Simulation summary

At the DFT-PBEsol level, intermetallic Fe₂CoPd₃Ni₂ [R3m] (at 1.5 GPa) shows a net spin moment of 1.19 Bohr magnetons per atom.

According to DFT (r2SCAN), intermetallic TaAu₆Ag [C2/m] has an enthalpy of formation of -0.03 eV atom⁻¹.

At the hybrid DFT (HSE06) level, the indium gallium aluminum arsenide InGa₃Al₃As₇ [R3m] shows a unit cell dimension a of 4.059 Å, a c lattice constant of 69.75 Å, a mass density of 4.652 g/cm³, a mean nearest-neighbor separation of 2.469 Å, a min. In–1NN distance of 2.563 Å and a longest In bond length in the first coordination shell of 2.633 Å.

At the hybrid DFT (HSE06) level, intermetallic CuPdSn₆ [R3̄] shows a near-Fermi-level density of states (DOS, window half-width ≈ 0.2 eV) of 0.277 states/eV per atom.

According to DFT (r2SCAN), intermetallic IrPtNi₂Al₄ [I4mm] has an enthalpy of formation of -0.83 eV atom⁻¹.

In experiments on unstrained SZn (6H, P63mc), the band gap is 3.84 eV. According to DFT (r2SCAN), 6H-SZn (uniaxial strain ∥ [112̄0]: -3%) has a calculated smallest direct gap of 2.650 eV.

According to HSE06+D3(BJ), C₅₀H₄₈N₆S₂ [P1̄] (remark: doubtful) has a direction-averaged hole mass mh (harmonic mean) of 2.345 m_e.

According to r2SCAN-L, intermetallic Mn₂CoPb [F4̄3m] has an enthalpy of formation of 0.33 eV atom⁻¹.

At the DFT-PBEsol level, the lutetium cobalt arsenide LuCo₂As₂ [I4/mmm] shows a near-Fermi-level density of states (DOS, window half-width ≈ 0.2 eV) of 0.473 states/eV per atom, a degree of spin polarisation around EF of -12.84 %, a largest single-site spin moment (m_max) of 0.674 Bohr magnetons, a magneto-crystalline anisotropy energy (MAE) per volume (positive values favour an easy axis) of 1.174 MJ/m³, a mL (most magnetic element) of 0.049 Bohr magnetons and a Hill shear modulus of 65.46 GPa.

According to TM, Au5Zn [P-62m] has a near-Fermi-level density of states (DOS, window half-width ≈ 0.2 eV) of 0.281 states/eV per atom.

According to PET-OMat-S (machine-learned potential), CdHLiSe [R3̄m] (remark: without LO-TO splitting) has a highest phonon wavenumber at q = 0 (without LO–TO splitting) of 1465 cm-1.

According to SevenNet-0 (machine-learned potential), BaCdCu4O6 [Pmm2] has a Hill shear modulus of 29.14 GPa, a Young's modulus (Voigt–Reuss–Hill average) of 76.72 GPa, a νH of 0.316, a longitudinal acoustic velocity (polycrystalline average) of 4.276 km/s, a polycrystalline shear wave velocity of 2.216 km/s and a θD from elastic constants of 306.5 K.

According to r2SCAN+rVV10, ZrPt3Se5Te3 [P3m1] (+0.75% shear strain between [11-20] and [1-100]) has a calculated Eg of 0.00 eV.

At the DFT (r2SCAN) level, WCo3 [Pm-3n] shows a near-Fermi-level density of states (DOS, window half-width ≈ 0.2 eV) of 0.721 states/eV per atom, a degree of spin polarisation around EF of -87.49 %, a Hill shear modulus of 81.94 GPa, a Young's modulus (Voigt–Reuss–Hill average) of 222.9 GPa, a C11 of 398.0 GPa and a C12 of 198.9 GPa.

At the HISS level, ordered Cd₀.₆₂₅Hg₀.₃₇₅Se₀.₇₅Te₀.₂₅ [R3m] (uniaxial strain ∥ [11̄00]: -1.5%) shows a volume of 29.9 Å³/atom.

According to vdW-DF2, ordered Cd₀.₂₅Hg₀.₇₅S [R3m] has a calculated Eg of 0.00 eV.